1. ThHf₂ZrN₄ (R3̄m): DFT-r2SCAN shear modulus μ 163 GPa, Young's modulus of elasticity 398 GPa